DFT results

Calculations on tetragonal TiPd$_3$ (No. 139) with hybrid DFT (HSE06) yield a density of states within about 0.2 eV of the Fermi level of 0.299 states/eV per atom and a mean Fermi velocity of 5.527 10⁵ m/s.
Calculations on the (11-20) surface of InCrO2 (R-3m) (6.0 Å film) with DFT (PBEsol) (remark: doubtful) yield a density of states within about 0.2 eV of the Fermi level of 0.465 states/eV per atom.
With HSE12s, we obtain for monoclinic Pd$_6$Au$_5$Ag (001) (No. 10) (20.6 Å slab) a density of states within about 0.2 eV of the Fermi level of 0.351 states/eV per atom.
With DFT (PBEsol), we obtain for a (100)-oriented film of Co$_2$PtNi$_3$Al$_6$ (~12 Å thick ({102} of the parent tetragonal lattice)) a density of states within about 0.2 eV of the Fermi level of 0.518 states/eV per atom, a spin polarisation near the Fermi level of 4.65 % and a largest spin moment on one atom of 0.402 μB.
Calculations on tetragonal HfTaGe (No. 129) with optB86b-vdW yield a density of states within about 0.2 eV of the Fermi level of 0.396 states/eV per atom.
Calculations on tetragonal La$_4$Ag$_3$Sn (No. 139) with DFT (PBEsol) yield a density of states within about 0.2 eV of the Fermi level of 1.145 states/eV per atom, a shear modulus (Hill average) of 13.06 GPa, a Young's modulus (Hill average) of 36.42 GPa, an elastic constant C11 of 84.94 GPa, an elastic constant C12 of 35.97 GPa and an elastic constant C13 of 54.04 GPa.
Calculations on monoclinic TiAl$_6$ (No. 12) with TM yield a density of states within about 0.2 eV of the Fermi level of 0.672 states/eV per atom.
Calculations on a (110)-oriented film of BaGa$_2$Al$_4$ (about 9 Å thick, orientation given in the ordered crystal's axes, with indium in place of the outermost gallium) with MS-B86bl (remark: doubtful) yield a density of states within about 0.2 eV of the Fermi level of 0.364 states/eV per atom.
With DFT (PBEsol), we obtain for tetragonal ErV$_2$Ga$_4$ (No. 139) a density of states within about 0.2 eV of the Fermi level of 1.545 states/eV per atom, a spin polarisation near the Fermi level of -64.17 % and a largest spin moment on one atom of 2.580 μB.
With r2SCAN+rVV10, we obtain for the (110) surface of MgRhCoSi (F-43m) (8.2 Å film) a density of states within about 0.2 eV of the Fermi level of 0.616 states/eV per atom.
With DFT (PBEsol), we obtain for trigonal BaCoO$_2$ (10$\bar{1}$0) (No. 152) (16.4 Å slab) a density of states within about 0.2 eV of the Fermi level of 0.541 states/eV per atom, a spin polarisation near the Fermi level of -92.19 % and a largest spin moment on one atom of 2.285 μB.
Calculations on a (101)-oriented film of Ca$_4$PtAu (~12 Å thick ({111} of the parent cubic lattice), outermost Ca replaced by Sr) with hybrid DFT (HSE06) yield a density of states within about 0.2 eV of the Fermi level of 0.262 states/eV per atom.